Q: What does r²SCAN molecular dynamics give for the recoil ejection of SiF3 from the surface of Si(110):H (1 H per top Si) + 4.8 HF/nm² (kick along the outward normal to the group SiF3 as a whole, which has 1 Si-Si bond to the surface and whose Si lies 1.43 Å below the highest atom, 1.25 nm² cell at 0 K, one trajectory after a recoil of 5.905 eV)?
A: The rise of the SiF3 (at 14.8 fs) is 0.53 Å, the rise of the SiF3 (at 29.8 fs) is 1.03 Å, the rise of the SiF3 (at 46.3 fs) is 1.51 Å, the rise of the SiF3 (at 65.8 fs) is 2.00 Å, the rise of the SiF3 (at 91.3 fs) is 2.52 Å and the rise of the SiF3 (at 125.8 fs) is 3.00 Å.